Simulation summary

With SevenNet-l3i5 (machine-learned potential), we obtain for orthorhombic Ti3MoPb2 (Cmmm) an enthalpy of formation of -0.04 eV per atom.